hexagonal Hf-Ta compound HfTa2 [P6/mmm]
functional: DFT-PBEsol
remark: without LO-TO splitting
highest optical phonon frequency at Γ: 141 cm⁻¹

orthorhombic beryllium tin zinc telluride Be2SnZn2Te5 [Imm2]
functional: DFT-PBEsol
cell volume per atom: 27.3 Å^3/atom

SiSn [Pmm2]
functional: SOGGA
cell volume per atom: 26.5 Å^3/atom

Mo3Mn3Ir3Si2Ge [Imm2]
functional: DFT-PBEsol
compression modulus: 260 GPa